Relaxed structures from a DFT study of Y on Al's site at the threading mixed (a+c) dislocation in AlN (P63mc)

They can include metastable forms and reference structures, such as a clean host or a free molecule. Learned potentials proposed many of the starting structures, and made any amorphous part.

The defect in the dipole's cell (Al335N336Y, charge +1, net moment 1 μB), relaxed in r2SCAN:
672
Lattice="18.421 -18.8895 1.8583 18.7425 18.8895 -2.6399 0 0 9.9566" pbc="T T T"
N 16.716 11.749 -1.468
N 22.899 11.656 -1.543
Al 27.485 7.248 -1.381
N 19.837 11.7 -1.423
Al 25.94 9.857 -1.26
N 21.568 14.377 -1.277
N 15.325 14.512 -1.312
Al 13.503 9.937 -1.151
N 18.485 14.423 -1.231
Al 24.433 7.212 -1.068
Al 26.056 4.584 -1.016
Al 15.114 7.203 -0.999
Al 22.877 9.874 -0.995
Al 24.466 12.521 -1.016
N 20.394 17.101 -0.971
N 17.31 17.162 -0.958
Al 18.26 7.216 -0.883
Al 21.366 7.204 -0.906
Al 16.658 9.923 -0.939
Al 19.789 9.897 -0.889
Al 15.151 12.656 -0.919
Al 27.881 2.044 -0.751
Al 16.833 4.516 -0.798
Al 19.953 4.521 -0.768
Al 23.029 4.524 -0.834
Al 18.308 12.6 -0.786
Al 21.412 12.57 -0.819
Al 24.832 1.854 -0.666
Al 34.513 1.008 -0.638
Al 31.414 1.252 -0.65
Al 18.674 1.821 -0.58
Al 21.757 1.822 -0.602
Al 16.971 15.337 -0.586
Al 20.085 15.286 -0.569
Al 29.584 -0.487 -0.542
Al 23.575 -0.878 -0.389
Al 26.657 -0.808 -0.4
N 31.859 4.657 -0.313
Al 18.913 18.012 -0.269
Al 9.442 0.453 -0.077
Al 33.42 3.712 -0.098
N 7.096 4.412 -0.018
N 30.48 -4.228 0.132
Al 6.556 0.777 0.052
Al 3.503 0.867 0.062
Al 13.178 -3.683 0.233
Al 28.652 -3.475 0.206
N 8.835 7.093 0.299
Al 5.434 3.536 0.385
N 28.998 4.642 0.389
N 10.404 9.902 0.448
N 10.377 4.268 0.478
N 27.451 7.245 0.5
Al 30.388 -6.123 0.572
N 8.722 -4.668 0.636
Al 8.623 3.432 0.599
N 25.904 9.876 0.625
Al 11.768 -6.371 0.712
Al 7.195 6.203 0.697
N 11.968 7.114 0.652
N 7.177 -7.28 0.796
Al 30.569 3.863 0.777
N 24.419 7.209 0.819
N 13.527 9.938 0.765
N 32.633 -1.577 0.928
N 26.063 4.558 0.866
Al 29.028 6.41 0.932
N 15.13 7.192 0.913
N 22.855 9.887 0.897
N 24.417 12.557 0.872
Al 10.257 -9.014 0.987
Al 10.276 -3.871 1.002
N 13.679 4.411 0.962
Al 10.365 6.121 1.04
N 18.271 7.212 1.02
N 21.367 7.202 0.99
N 16.668 9.931 0.969
N 19.783 9.907 1.011
N 15.164 12.679 0.99
Al 32.178 -3.434 1.089
N 27.929 1.968 1.133
N 16.855 4.496 1.109
N 19.973 4.508 1.133
N 23.044 4.51 1.058
Al 27.476 9.009 1.058
N 18.293 12.623 1.116
N 21.379 12.597 1.077
Al 8.747 -6.414 1.208
N 5.827 -4.579 1.168
N 31.411 1.389 1.235
N 24.858 1.83 1.229
Al 11.939 8.968 1.194
N 29.546 -0.541 1.332
N 34.497 1.043 1.261
N 12.5 1.61 1.325
N 15.603 1.763 1.311
N 18.697 1.803 1.322
N 21.782 1.805 1.298
Al 25.983 6.351 1.332
N 20.031 15.323 1.328
N 16.927 15.366 1.313
Al 27.63 3.76 1.438
Al 13.558 6.257 1.417
Al 24.411 8.986 1.381
Al 13.53 11.77 1.361
N 7.795 -1.971 1.496
N 20.514 -0.905 1.527
N 23.593 -0.896 1.509
N 26.652 -0.832 1.492
Al 12.161 3.438 1.538
Al 15.081 9.02 1.461
Al 22.915 11.652 1.546
N 4.729 -1.838 1.605
N 11.315 -1.338 1.628
N 14.347 -0.997 1.632
N 17.432 -0.918 1.565
Al 34.27 -0.797 1.609
Al 16.715 6.315 1.598
Al 19.838 6.314 1.638
Al 22.927 6.309 1.554
Al 18.223 9.015 1.586
Al 21.334 8.991 1.559
Al 16.699 11.729 1.607
N 18.859 18.053 1.628
N 22.325 -14.389 1.708
N 19.21 -14.336 1.725
Al 7.389 -3.752 1.73
N 19.234 -3.613 1.748
N 22.326 -3.616 1.723
Al 15.32 3.583 1.716
Al 24.607 3.638 1.653
Al 19.835 11.687 1.657
Al 15.273 14.469 1.69
N 25.446 -3.592 1.773
Al 31.308 -0.523 1.75
N 9.414 0.484 1.786
Al 18.447 3.615 1.775
Al 21.543 3.614 1.755
N 33.391 3.788 1.77
Al 18.461 14.394 1.826
Al 21.554 14.355 1.805
Al 18.852 -17.973 1.948
N 16.153 -14.266 1.886
N 20.932 -11.687 1.869
N 24.079 -11.739 1.926
N 22.546 -9.022 1.929
N 20.933 -6.317 1.869
N 24.056 -6.324 1.904
N 16.169 -3.635 1.86
N 6.561 0.816 1.942
Al 23.356 0.919 1.936
Al 26.448 0.997 1.872
Al 29.546 1.352 1.904
N 17.836 -11.644 1.971
N 19.429 -8.992 1.955
N 25.689 -9.034 2.048
N 17.839 -6.309 1.958
Al 4.403 -3.646 1.983
Al 14.125 0.833 2.007
N 3.514 0.895 1.96
Al 17.191 0.898 1.988
Al 20.271 0.908 1.971
Al 33.047 2.007 2.025
N 16.342 -8.982 2.131
N 27.205 -6.274 2.072
N 13.151 -3.762 2.1
N 28.6 -3.467 2.059
Al 17.289 17.121 2.108
Al 20.372 17.072 2.101
Al 20.738 -15.295 2.212
N 14.778 -6.344 2.185
Al 19.007 -1.802 2.203
Al 22.085 -1.8 2.175
Al 25.17 -1.766 2.179
Al 28.253 -1.618 2.197
Al 11.174 0.521 2.172
Al 17.674 -15.249 2.297
N 14.767 -11.613 2.252
Al 15.941 -1.825 2.279
Al 9.482 -1.479 2.329
Al 6.347 -1.019 2.278
Al 3.25 -0.925 2.336
N 5.452 3.569 2.292
Al 19.378 -12.577 2.449
Al 22.475 -12.618 2.421
Al 17.733 -4.506 2.449
Al 20.799 -4.508 2.369
Al 23.905 -4.502 2.383
Al 12.896 -1.971 2.393
Al 20.982 -9.903 2.508
Al 24.101 -9.934 2.55
N 13.269 -8.977 2.454
Al 19.401 -7.199 2.521
Al 22.498 -7.215 2.487
N 30.405 -6.167 2.49
Al 27.046 -4.437 2.527
N 8.636 3.436 2.489
N 30.451 3.689 2.546
Al 16.325 -12.529 2.645
Al 17.902 -9.876 2.618
Al 25.635 -7.206 2.589
N 11.718 -6.348 2.591
Al 8.194 1.593 2.647
N 7.219 6.218 2.606
N 11.731 -11.602 2.689
Al 27.241 -9.957 2.742
Al 16.344 -7.202 2.692
Al 14.716 -4.552 2.652
Al 5.114 1.741 2.654
Al 2.034 1.802 2.659
Al 28.784 -7.144 2.849
N 10.148 -3.667 2.774
Al 31.989 4.608 2.834
N 28.977 6.341 2.813
Al 14.843 -9.854 2.885
N 10.21 -9.001 2.868
N 27.433 8.969 2.941
Al 13.299 -12.486 3.049
Al 13.299 -7.209 3.014
N 32.152 -3.434 3.014
Al 7.1 4.371 3.045
N 10.419 6.122 2.963
N 8.692 -6.367 3.087
Al 11.706 -4.558 3.105
Al 30.411 -4.339 3.105
N 11.973 8.959 3.113
N 25.938 6.314 3.216
Al 11.794 -9.851 3.278
N 27.562 3.698 3.319
N 13.587 6.243 3.327
N 24.377 8.966 3.269
N 13.56 11.791 3.268
N 12.144 3.448 3.43
N 22.893 6.284 3.448
Al 8.802 7.076 3.359
N 15.101 9.02 3.371
N 22.901 11.655 3.435
Al 10.266 -7.249 3.457
N 34.224 -0.767 3.496
N 24.559 3.601 3.544
Al 29.154 4.606 3.502
N 16.714 6.302 3.503
N 19.818 6.298 3.538
N 18.223 9.017 3.49
N 21.318 8.984 3.455
Al 10.36 9.88 3.515
N 16.712 11.756 3.518
N 7.287 -3.668 3.595
N 31.28 -0.531 3.625
N 15.301 3.562 3.622
Al 10.422 4.294 3.563
Al 27.498 7.229 3.594
N 19.84 11.698 3.556
N 15.398 14.535 3.625
N 18.417 3.59 3.679
N 21.503 3.584 3.654
Al 11.95 7.122 3.712
Al 25.944 9.852 3.718
N 18.518 14.42 3.731
N 21.579 14.375 3.699
N 18.854 -17.946 3.848
Al 8.841 -4.628 3.753
N 23.311 0.886 3.837
N 26.403 0.969 3.771
N 29.5 1.305 3.788
Al 13.504 9.939 3.83
Al 7.224 -7.26 3.895
N 4.333 -3.6 3.874
Al 32.623 -1.666 3.947
N 14.098 0.798 3.902
N 17.156 0.865 3.887
N 20.23 0.875 3.872
N 33.023 2.042 3.903
Al 24.436 7.211 3.911
N 11.154 0.551 4.047
Al 13.655 4.453 4.023
Al 26.068 4.589 3.958
Al 15.114 7.203 3.979
Al 16.656 9.925 4.039
Al 22.878 9.872 3.983
Al 24.468 12.519 3.962
N 20.401 17.102 4.004
N 17.318 17.176 4.022
N 20.748 -15.271 4.113
N 18.964 -1.836 4.102
N 22.043 -1.832 4.075
N 25.13 -1.797 4.081
N 28.205 -1.651 4.079
Al 23.032 4.525 4.142
Al 18.259 7.217 4.095
Al 21.367 7.204 4.072
Al 19.79 9.895 4.089
Al 15.143 12.67 4.056
N 17.671 -15.225 4.189
N 15.898 -1.865 4.175
N 9.426 -1.38 4.23
N 6.287 -0.965 4.18
N 3.191 -0.879 4.235
Al 31.374 1.26 4.227
Al 27.866 2.025 4.214
Al 16.833 4.516 4.18
Al 19.953 4.522 4.21
Al 18.315 12.6 4.189
Al 21.416 12.569 4.159
N 19.372 -12.561 4.345
N 22.483 -12.598 4.323
Al 5.841 -4.6 4.266
N 17.686 -4.537 4.342
N 20.761 -4.532 4.268
N 23.868 -4.526 4.286
N 12.876 -2.027 4.271
Al 34.488 0.98 4.319
Al 24.82 1.86 4.307
N 20.972 -9.898 4.407
N 19.371 -7.211 4.416
N 22.482 -7.225 4.39
N 26.992 -4.476 4.412
Al 29.555 -0.503 4.439
Al 12.501 1.676 4.396
Al 15.585 1.793 4.386
Al 18.671 1.821 4.398
Al 21.751 1.823 4.376
Al 17.065 15.345 4.407
Al 20.108 15.286 4.408
N 16.304 -12.512 4.528
N 17.877 -9.873 4.509
N 24.106 -9.932 4.457
N 25.631 -7.222 4.501
N 14.652 -4.591 4.535
N 8.141 1.657 4.537
Al 17.378 -17.034 4.573
N 16.297 -7.219 4.58
Al 7.743 -2.045 4.595
Al 17.412 -0.893 4.643
Al 20.485 -0.888 4.605
Al 23.556 -0.875 4.588
Al 26.606 -0.781 4.575
N 1.984 1.843 4.558
N 5.069 1.788 4.553
N 27.26 -9.975 4.658
Al 4.701 -1.869 4.682
Al 11.287 -1.215 4.722
Al 14.333 -0.953 4.708
N 31.89 4.65 4.696
Al 18.932 18.02 4.711
Al 19.253 -14.37 4.807
Al 22.348 -14.418 4.782
N 14.801 -9.865 4.769
N 28.782 -7.188 4.759
Al 19.214 -3.596 4.828
Al 22.291 -3.601 4.798
N 13.258 -12.511 4.926
Al 20.949 -11.699 4.947
N 13.239 -7.242 4.897
Al 20.921 -6.306 4.947
Al 16.166 -3.608 4.946
Al 25.383 -3.57 4.852
Al 9.441 0.453 4.902
Al 33.446 3.704 4.881
Al 16.223 -14.306 4.973
Al 24.073 -11.753 4.995
Al 19.44 -8.989 5.037
Al 22.539 -9.021 5.003
Al 17.843 -6.295 5.042
Al 24.028 -6.311 4.975
N 11.62 -4.64 4.973
N 30.16 -4.381 4.957
Al 28.484 -3.456 4.976
Al 6.553 0.777 5.03
Al 3.498 0.866 5.039
N 7.095 4.41 4.96
Al 17.876 -11.656 5.058
Al 25.665 -9.038 5.115
Al 27.159 -6.261 5.142
N 11.745 -9.886 5.159
Al 16.371 -8.977 5.22
Al 13.176 -3.684 5.212
Al 14.832 -11.628 5.345
N 10.208 -7.287 5.336
Al 14.798 -6.322 5.28
N 8.831 7.087 5.277
Al 5.433 3.535 5.364
N 29.085 4.55 5.406
N 10.387 9.877 5.432
Al 30.311 -6.214 5.475
N 10.377 4.266 5.456
N 27.47 7.217 5.473
Al 13.315 -8.985 5.55
N 8.724 -4.672 5.613
Al 8.622 3.431 5.577
N 11.968 7.109 5.63
N 25.911 9.867 5.602
Al 11.768 -6.375 5.691
Al 30.675 3.608 5.687
Al 7.193 6.2 5.676
N 13.536 9.925 5.747
Al 11.801 -11.624 5.788
N 7.179 -7.283 5.775
N 26.073 4.556 5.838
N 24.426 7.206 5.798
N 24.42 12.554 5.849
N 32.685 -1.446 5.871
N 13.679 4.409 5.94
Al 29.053 6.366 5.894
N 15.132 7.188 5.891
N 16.668 9.932 5.947
N 22.858 9.885 5.875
Al 10.261 -9.023 5.967
Al 10.277 -3.875 5.98
N 23.046 4.512 6.035
Al 10.364 6.119 6.018
N 18.271 7.212 5.999
N 21.369 7.202 5.968
Al 27.484 8.991 6.03
N 19.784 9.905 5.989
N 15.155 12.703 5.967
N 5.832 -4.581 6.146
N 31.313 1.6 6.137
N 27.905 1.943 6.103
N 16.855 4.495 6.087
N 19.973 4.509 6.111
N 18.297 12.626 6.093
N 21.382 12.596 6.055
Al 8.749 -6.418 6.186
N 34.486 1.084 6.234
N 24.843 1.841 6.207
Al 11.939 8.962 6.17
Al 32.653 -3.214 6.269
N 29.565 -0.536 6.322
N 12.499 1.609 6.303
N 15.602 1.762 6.29
N 18.694 1.803 6.3
N 21.776 1.807 6.276
Al 25.992 6.345 6.309
Al 13.516 11.758 6.339
N 20.051 15.324 6.308
N 16.994 15.372 6.305
Al 27.63 3.733 6.404
Al 13.559 6.255 6.395
Al 15.084 9.014 6.441
Al 24.414 8.983 6.359
N 17.325 -16.997 6.47
N 7.796 -1.972 6.474
N 17.429 -0.918 6.543
N 20.507 -0.904 6.506
N 23.575 -0.891 6.487
N 26.601 -0.785 6.465
Al 12.16 3.438 6.516
Al 22.929 6.31 6.531
Al 21.336 8.99 6.538
Al 22.918 11.649 6.524
N 4.732 -1.838 6.582
N 11.314 -1.338 6.605
N 14.345 -0.997 6.61
Al 34.324 -0.732 6.61
Al 24.608 3.645 6.632
Al 16.717 6.313 6.577
Al 19.839 6.314 6.616
Al 18.224 9.015 6.564
Al 16.697 11.731 6.578
Al 19.837 11.685 6.634
N 18.883 18.061 6.606
N 22.324 -14.39 6.686
N 19.211 -14.339 6.702
Al 7.393 -3.753 6.707
N 19.227 -3.613 6.727
N 22.306 -3.616 6.702
Al 31.324 -0.479 6.723
Al 15.32 3.582 6.694
Al 21.543 3.616 6.733
N 20.932 -11.688 6.847
N 20.929 -6.318 6.848
N 16.166 -3.635 6.839
N 25.381 -3.583 6.757
N 28.351 -3.352 6.804
N 9.413 0.484 6.765
Al 18.447 3.615 6.754
N 33.381 3.813 6.766
Al 18.497 14.389 6.826
Al 21.566 14.353 6.786
Al 15.369 14.47 6.752
Al 18.842 -17.979 6.922
N 16.164 -14.269 6.859
N 24.078 -11.74 6.905
N 17.837 -11.645 6.95
N 19.428 -8.993 6.934
N 22.544 -9.023 6.907
N 17.837 -6.31 6.936
N 24.048 -6.323 6.882
N 6.561 0.816 6.92
N 3.514 0.897 6.937
Al 23.347 0.924 6.915
Al 26.418 1.018 6.866
Al 29.482 1.301 6.872
N 25.688 -9.033 7.028
Al 4.411 -3.647 6.961
Al 14.124 0.833 6.985
Al 17.19 0.898 6.967
Al 20.268 0.909 6.951
Al 33.043 2.039 7.013
N 16.341 -8.983 7.109
N 27.197 -6.253 7.059
N 13.149 -3.762 7.079
Al 28.186 -1.581 7.118
Al 17.325 17.132 7.101
Al 20.386 17.073 7.085
Al 20.738 -15.297 7.19
N 14.768 -11.615 7.229
N 14.776 -6.345 7.163
Al 19.003 -1.802 7.183
Al 22.076 -1.8 7.155
Al 25.15 -1.757 7.157
Al 11.173 0.521 7.151
Al 17.676 -15.257 7.268
Al 20.79 -4.509 7.349
Al 15.939 -1.825 7.258
Al 9.483 -1.481 7.308
Al 6.35 -1.019 7.256
Al 3.257 -0.924 7.314
N 5.453 3.571 7.271
Al 19.378 -12.579 7.427
Al 22.475 -12.619 7.399
N 13.268 -8.98 7.433
N 30.389 -6.307 7.389
Al 17.729 -4.507 7.428
Al 23.879 -4.504 7.367
Al 12.895 -1.972 7.371
Al 20.981 -9.904 7.486
Al 24.1 -9.934 7.528
Al 19.399 -7.2 7.499
Al 22.495 -7.217 7.465
Al 26.996 -4.395 7.475
N 8.636 3.437 7.467
N 30.372 3.864 7.465
Al 16.325 -12.531 7.62
Al 17.902 -9.877 7.596
Al 25.632 -7.201 7.564
N 11.717 -6.35 7.569
Al 14.714 -4.553 7.63
Al 8.194 1.594 7.625
Al 5.115 1.743 7.633
Al 2.037 1.805 7.637
N 7.222 6.224 7.586
N 11.735 -11.613 7.663
Al 27.232 -9.967 7.727
Al 16.343 -7.203 7.67
N 10.212 -9.007 7.846
Al 28.779 -7.175 7.827
Y 30.275 -4.131 7.78
N 10.148 -3.668 7.751
Al 31.997 4.699 7.782
N 28.963 6.372 7.776
Al 14.843 -9.856 7.86
N 10.419 6.124 7.941
N 27.429 8.979 7.915
Al 13.301 -12.5 8.02
Al 13.297 -7.211 7.992
Al 7.101 4.374 8.024
N 8.694 -6.369 8.064
Al 11.705 -4.559 8.083
N 32.433 -3.263 8.055
N 11.977 8.96 8.087
N 25.937 6.313 8.197
N 24.376 8.966 8.248
Al 11.794 -9.861 8.255
N 27.526 3.68 8.268
N 13.587 6.243 8.306
Al 8.807 7.084 8.34
N 13.56 11.79 8.263
Al 10.267 -7.254 8.435
N 12.143 3.448 8.408
N 22.892 6.283 8.426
N 15.102 9.019 8.352
N 21.317 8.984 8.433
N 34.283 -0.714 8.494
N 24.553 3.597 8.525
Al 10.422 4.296 8.541
Al 29.039 4.672 8.505
N 16.714 6.301 8.482
N 19.818 6.297 8.516
N 18.224 9.015 8.468
Al 10.382 9.907 8.493
N 7.29 -3.669 8.573
N 31.33 -0.495 8.58
N 15.301 3.562 8.601
N 21.502 3.583 8.633
Al 8.842 -4.63 8.732
N 18.418 3.59 8.657
Al 11.95 7.124 8.69
N 18.851 -17.939 8.825
N 23.321 0.883 8.817
N 26.431 0.961 8.768
N 29.549 1.366 8.76
Al 7.228 -7.266 8.871
N 4.341 -3.601 8.852
N 14.099 0.798 8.88
N 17.159 0.865 8.866
N 20.235 0.875 8.851
N 33.019 2.057 8.885
N 28.277 -1.68 9.031
Al 32.707 -1.592 8.994
N 11.155 0.551 9.025
Al 13.655 4.453 9.001
N 20.748 -15.268 9.092
N 18.97 -1.835 9.081
N 22.057 -1.832 9.056
N 25.161 -1.795 9.062
N 17.667 -15.213 9.164
Al 5.846 -4.603 9.244
N 20.775 -4.53 9.249
N 12.878 -2.026 9.249
N 15.901 -1.864 9.154
N 9.428 -1.381 9.209
N 6.291 -0.965 9.158
N 3.2 -0.878 9.213
N 19.373 -12.558 9.323
N 22.485 -12.595 9.302
N 17.692 -4.534 9.321
N 23.909 -4.52 9.275
N 20.975 -9.895 9.385
N 24.112 -9.925 9.436
N 19.376 -7.208 9.394
N 22.492 -7.22 9.369
N 27.142 -4.432 9.42
Al 12.501 1.676 9.373
Al 15.586 1.793 9.364
N 16.303 -12.503 9.507
N 17.879 -9.869 9.487
N 25.654 -7.206 9.478
N 14.654 -4.589 9.514
N 8.143 1.658 9.516
N 1.99 1.846 9.536
N 5.072 1.789 9.531
Al 17.384 -17.017 9.554
N 27.27 -9.958 9.643
N 16.301 -7.213 9.558
Al 7.745 -2.047 9.574
Al 17.416 -0.893 9.621
Al 20.494 -0.888 9.583
N 14.805 -9.85 9.746
Al 4.707 -1.87 9.661
Al 11.289 -1.214 9.701
Al 14.335 -0.953 9.686
Al 19.253 -14.365 9.786
Al 22.349 -14.416 9.761
N 28.841 -7.129 9.754
Al 19.222 -3.595 9.807
Al 22.311 -3.6 9.778
Al 25.443 -3.563 9.83
N 13.257 -12.453 9.899
Al 20.951 -11.697 9.926
N 13.239 -7.235 9.875
Al 20.927 -6.305 9.926
Al 16.169 -3.607 9.924
Al 16.227 -14.293 9.96
Al 17.878 -11.652 10.036
Al 24.076 -11.749 9.974
Al 19.443 -8.987 10.016
Al 22.542 -9.018 9.982
Al 17.847 -6.293 10.02
Al 24.041 -6.309 9.956
N 11.62 -4.636 9.951
N 11.742 -9.871 10.137
Al 25.672 -9.029 10.096
Al 27.192 -6.254 10.122
Al 16.376 -8.969 10.199
Al 14.84 -11.605 10.323
N 10.206 -7.281 10.314
Al 14.8 -6.318 10.257
Al 13.315 -8.977 10.527
Al 11.788 -11.601 10.768
N 17.338 -16.98 11.449
